Compound; Case; Functional; Remark; Result
m-ZrO2 (-111) slab in vacuum (P21/c, 5 cation layers); HCl uptake: 3 per 44 Å² per face; LDA on r²SCAN+rVV10 geometries; not checked against measurements; "specific surface energy (mean of both faces, relative to the crystal and free HCl at 0 K) -0.56 J m⁻²; ΔE vs. bulk m-phase (P21/c) and free HCl at 0 K -154.2 meV per cation; energy of adsorption on the initially bare film, per HCl (negative when energetically favoured) -1.709 eV"
m-HfO2 (111) slab in vacuum (P21/c, 5 cation layers); 1-by-2 cell, both faces clean; LDA on r²SCAN+rVV10 geometries; not checked against measurements; "specific surface energy (mean of both faces) 1.64 J m⁻²; ΔE vs. bulk monoclinic (P21/c) 498.7 meV per cation; magnitude of the vacuum-level offset between the two faces 0.00 eV"
m-Hf0.5Zr0.5O2 (-101) slab in vacuum (P21/c, 5 cation layers); alternately stacked hafnium and zirconium planes, uncoated; PBEsol on r²SCAN+rVV10 geometries; not checked against measurements; "specific surface energy (mean of both faces) 1.43 J m⁻²; ΔE vs. bulk monoclinic (P21/c) 624.4 meV per cation; magnitude of the vacuum-level offset between the two faces 0.05 eV"